- strontium cadmium germanide SrCd2Ge2 (I4/mmm, No. 139), r2SCAN structure: r2SCAN+SOC ballistic conductance per area (across the (001) plane) 0.425 ×10¹⁵ S/m², ballistic conductance per area (across the (100) plane) 0.299 ×10¹⁵ S/m², ballistic conductance per area (across the (110) plane) 0.309 ×10¹⁵ S/m², ballistic conductance per area (across the (101) plane) 0.323 ×10¹⁵ S/m², ballistic conductance per area (across the (111) plane) 0.320 ×10¹⁵ S/m²
- gas-phase reaction TiI(OMe)3 → Ti(OMe)3 + I: ωB97M-V//PBE0-D3(BJ) (remark: unsure, as CCSD(T) disagrees) bond dissociation enthalpy at 298 K 250.9 kJ/mol, Gibbs energy of reaction at 298 K and 1 bar 200 kJ/mol, Gibbs energy of reaction at 500 K and 1 bar 165 kJ/mol, Gibbs energy of reaction at 700 K and 1 bar 129 kJ/mol
- H interstitial in amorphous In-Ga-Zn-O (In:Ga:Zn = 2:3:1), 174-atom sample no. 1, Fermi level at the conduction band minimum, against ½H2: HISS (remark: a learned potential made the glass; not checked against measurements) formation energy at the most stable site (charge +1) -0.49 eV, formation energy at the most stable site (charge -1, counting only the hydride at -1) 0.55 eV
- amorphous In-Ga-Zn oxide (In:Ga:Zn = 5:1:6), O atom (bonded to 1 In and 3 Zn; 2.67 Å from the defect) at interstitial H (charge +1; as a hydroxyl; nearest metals Zn at 2.5 Å, In at 2.5 Å, Ga at 2.6 Å, Zn at 2.7 Å and Zn at 3.0 Å): HSE06 on r2SCAN geometries (remark: such values missed their lab check; a learned potential made the glass; includes a lasting rearrangement of the glass; the sign means little, as η is near 1) quadrupole coupling C_Q of ¹⁷O 2.36 MHz